First-principles data

Task: estimate the harmonic transition-state theory on r2SCAN+rVV10//rev-vdW-DF2 result for the reaction Rh(MeCp)(chd)* → Rh(chd)* + (MeCp)* on Rh(111) precovered with 7.6 CO per nm² (1.57 nm² cell, chd: 1,3-cyclohexadiene) (remark: the same calculation in rev-vdW-DF2 missed its lab check on clean surfaces' barriers; any barrier to entering the layer is left out; the saddle is mainly another motion than the bond's breaking; the slab's lower magnetic state isn't used; may be too fast, as any rise to the separated fragments isn't counted).
Answer: base-10 logarithm of the reaction probability per incident gas molecule at 300 °C, if not blocked by the layer 0.0

Task: estimate the harmonic transition-state theory on rev-vdW-DF2 result for *CH3CH(CH3)OH → *CH3CH(CH2)OH + *H on Mo(110) predosed with oxygen to 10.7 atoms nm⁻² (1.12 nm² cell) (remark: this method missed its lab check on clean surfaces' barriers; the layer has a lower arrangement that the search missed; the barrier may be too high, as the path starts above the reactants' lowest state; any barrier to entering the layer is left out; may be too fast, as any rise to the separated fragments isn't counted).
Answer: base-10 logarithm of the reaction probability per incident gas molecule at 300 °C, if not blocked by the layer -5.6

Task: estimate the harmonic transition-state theory on optB88-vdW//rev-vdW-DF2 result for *CH3CH(CH3)OH → *CH3CH(CH3)O + *H on Ru(0001) predosed with oxygen to 9.8 atoms nm⁻² (1.02 nm² cell) (remark: the same calculation in rev-vdW-DF2 missed its lab check on clean surfaces' barriers; any barrier to entering the layer is left out; may be too fast, as any rise to the separated fragments isn't counted).
Answer: base-10 logarithm of the reaction probability per incident gas molecule at 300 °C, if not blocked by the layer -2.9

Task: estimate the harmonic transition-state theory on RPBE//rev-vdW-DF2 result for CH3CH2OH(ads) → CH3CHOH(ads) + H(ads) on Ir(111) at a PF3 precoverage of 2.9 nm⁻² (1.03 nm² cell) (remark: any barrier to entering the layer is left out).
Answer: base-10 logarithm of the reaction probability per incident gas molecule at 300 °C, if not blocked by the layer -10.5